* HfSnO4 (100) surface (No. 65), 10.2 Å slab: PBEsol calculated band gap 1.13 eV